{"compound": "YbSiO3", "space_group": "Pm-3m", "method": "r2SCAN", "plasma energy ħω_p [eV]": 1.24, "v_F,rms [×10⁵ m/s]": 1.67, "ρ·λ [×10⁻¹⁶ Ω m²]": 135}
{"compound": "monoclinic Tl₂TaBr₂Cl₄", "space_group": "No. 12", "method": "r²SCAN+rVV10", "m_e* (DOS) [m₀]": 1.8, "conduction band effective density of states N_c at 300 K [cm⁻³]": 6e+19, "energy separation to the next conduction band of the same spin [eV]": 0.02, "hole effective mass m_h* [m₀]": 4.4, "hole density-of-states effective mass [m₀]": 3.0, "N_v at 300 K [cm⁻³]": 1.3e+20}